| formula | system | theory | remark | result |
|---|---|---|---|---|
| a-InGaZnO4 obtained at a quenching rate of 3 K ps⁻¹ | O atom (of those within 4 Å) whose 1s level changes most at an O vacancy (charge +2) | r2SCAN with half a core hole | such values missed their lab check; a learned potential made the glass; some sites aren't minima in HSE06; some sites include a lasting rearrangement of the glass | mean O K-edge absorption onset over 38 sites (cross-section threshold 0.25 Mb, 1 eV broadening, calibrated to the measured ZnO peak) 531.71 eV; min E_onset of the O K edge (38 sites, σ_abs = 0.25 Mb, broadening 1 eV, aligned to exp. ZnO peak) 530.11 eV; O K-edge XANES onset energy (maximum across 38 sites, 0.25 Mb cross-section criterion, 1 eV broadening, energy scale aligned with the measured ZnO peak) 532.55 eV; 1σ spread in the O K-edge onset energy across 38 sites 0.55 eV; O K-edge absorption onset averaged over the 4 sites bonded to 2 In and 2 Ga (0.25 Mb threshold, 1 eV broadening, calibrated to the measured ZnO peak) 532.20 eV; O K-edge onset for O bonded to 2 In + 1 Ga + 1 Zn (σ = 0.25 Mb, 1 eV broadening, calibrated to expt. ZnO peak, avg. of 5 sites) 531.80 eV |
| amorphous In-Ga-Zn oxide (In:Ga:Zn = 2:1:1) | O atom (neighbours In at 2.15 Å (which has 5 O), In at 2.23 Å (5 O), In at 2.27 Å (6 O), In at 2.27 Å (6 O)), defect-free, quenched sample 7, 1 eV broadening, energy scale calibrated to ZnO's measured peak | r2SCAN with half a core hole | such values missed their lab check; a learned potential made the glass | rising-edge energy at 0.25 Mb in the O K-edge absorption spectrum 531.08 eV; normalized first moment of the O K-edge XAS spectrum over 528–548 eV 538.26 eV; oxygen K-edge absorption peak energy (1st of 4 peaks) 532.8 eV; O K-edge absorption peak energy (2nd of 4 peaks) 536.0 eV; energy of the 3rd of 4 absorption maxima at the oxygen K edge 538.7 eV; energy of the 4th of 4 peaks in the oxygen K-edge X-ray absorption spectrum 547.0 eV |
| amorphous In-Zn mixed oxide with a molar In-to-Zn ratio of 2:1 | O atom (of a hydroxyl; neighbours In at 2.11 Å (which has 5 O), In at 2.28 Å (6 O); H at 0.994 Å; 0.99 Å from the defect) at interstitial H (charge +1; as a hydroxyl; nearest metals Zn at 2.5 Å, In at 2.6 Å, In at 2.6 Å, Zn at 2.7 Å and In at 2.8 Å), smeared by 1 eV, energy axis anchored to the peak position measured for ZnO | LAK with a full core hole on r2SCAN geometries | such values missed their lab check; a learned potential made the glass | rising-edge energy at 0.25 Mb in the O K-edge absorption spectrum 532.64 eV; normalized first moment of the O K-edge XAS spectrum over 528–548 eV 539.22 eV; oxygen K-edge absorption peak energy (1st of 2 peaks) 535.0 eV; O K-edge absorption peak energy (2nd of 2 peaks) 539.1 eV |
| amorphous In-Ga mixed oxide with a molar In-to-Ga ratio of 1:5 | O atom (neighbours Ga at 1.84 Å (which has 4 O), Ga at 1.96 Å (5 O), In at 2.12 Å (5 O)), defect-free, melt-quenched sample 7, broadened by 1 eV, energy scale aligned to the experimental peak of ZnO | r2SCAN with a full core hole | such values missed their lab check; a learned potential made the glass | rising-edge energy at 0.25 Mb in the O K-edge absorption spectrum 532.13 eV; normalized first moment of the O K-edge XAS spectrum over 528–548 eV 538.70 eV; oxygen K-edge absorption peak energy (1st of 3 peaks) 534.1 eV; O K-edge absorption peak energy (2nd of 3 peaks) 537.2 eV; energy of the 3rd of 3 absorption maxima at the oxygen K edge 539.4 eV |
| amorphous In-Ga mixed oxide with a molar In-to-Ga ratio of 3:1 | O atom (neighbours Ga at 1.91 Å (which has 5 O), In at 2.07 Å (5 O), In at 2.17 Å (5 O); 2.17 Å from the defect) at an O vacancy (charge 0; the missing O was bonded to 3 In and 1 Ga; nearest metals In at 1.8 Å, In at 2.0 Å, Ga at 2.1 Å, In at 2.7 Å and Ga at 3.7 Å), smeared by 1 eV, energy axis anchored to the peak position measured for ZnO | r2SCAN with a full core hole | such values missed their lab check; a learned potential made the glass; it may ionize in a larger cell | rising-edge energy at 0.25 Mb in the O K-edge absorption spectrum 530.92 eV; normalized first moment of the O K-edge XAS spectrum over 528–548 eV 538.15 eV; oxygen K-edge absorption peak energy (1st of 4 peaks) 533.2 eV; O K-edge absorption peak energy (2nd of 4 peaks) 536.4 eV; energy of the 3rd of 4 absorption maxima at the oxygen K edge 538.9 eV; energy of the 4th of 4 peaks in the oxygen K-edge X-ray absorption spectrum 546.3 eV |
| amorphous 1:4:1 indium-gallium-zinc oxide | O atom (of a hydroxyl; neighbours Ga at 1.87 Å (which has 4 O), In at 2.25 Å (6 O); H at 0.971 Å; 0.97 Å from the defect) at interstitial H (charge +1; as a hydroxyl; nearest metals Ga at 2.3 Å, In at 2.8 Å, Ga at 3.0 Å, Zn at 3.1 Å and Ga at 3.2 Å), smeared by 1 eV, energy axis anchored to the peak position measured for ZnO | LAK with a full core hole on r2SCAN geometries | such values missed their lab check; a learned potential made the glass; includes a lasting rearrangement of the glass | rising-edge energy at 0.25 Mb in the O K-edge absorption spectrum 533.99 eV; normalized first moment of the O K-edge XAS spectrum over 528–548 eV 539.05 eV; oxygen K-edge absorption peak energy (1st of 2 peaks) 535.8 eV; O K-edge absorption peak energy (2nd of 2 peaks) 537.7 eV |
| amorphous 3:2:1 indium-gallium-zinc oxide | O atom (neighbours Ga at 1.86 Å (which has 4 O), Ga at 1.94 Å (5 O), Zn at 2.05 Å (5 O), In at 2.36 Å (6 O); 2.26 Å from the defect) at an O vacancy (charge +2; the missing O was bonded to 1 In, 2 Ga and 1 Zn; nearest metals In at 2.3 Å, Ga at 2.3 Å, Ga at 2.4 Å, Zn at 2.9 Å and Ga at 3.0 Å), smeared by 1 eV, energy axis anchored to the peak position measured for ZnO | r2SCAN with half a core hole | such values missed their lab check; a learned potential made the glass | rising-edge energy at 0.25 Mb in the O K-edge absorption spectrum 532.27 eV; normalized first moment of the O K-edge XAS spectrum over 528–548 eV 539.18 eV; oxygen K-edge absorption peak energy (1st of 3 peaks) 535.0 eV; O K-edge absorption peak energy (2nd of 3 peaks) 537.4 eV; energy of the 3rd of 3 absorption maxima at the oxygen K edge 539.7 eV |
| amorphous In-Zn mixed oxide with a molar In-to-Zn ratio of 1:3 | O atom (neighbours Zn at 1.96 Å (which has 4 O), Zn at 2.00 Å (5 O), In at 2.10 Å (5 O), In at 2.47 Å (6 O)), defect-free, melt-quenched sample 7, broadened by 1 eV, energy scale aligned to the experimental peak of ZnO | r2SCAN with half a core hole | such values missed their lab check; a learned potential made the glass | rising-edge energy at 0.25 Mb in the O K-edge absorption spectrum 531.66 eV; normalized first moment of the O K-edge XAS spectrum over 528–548 eV 538.35 eV; oxygen K-edge absorption peak energy (1st of 3 peaks) 533.9 eV; O K-edge absorption peak energy (2nd of 3 peaks) 536.9 eV; energy of the 3rd of 3 absorption maxima at the oxygen K edge 543.4 eV |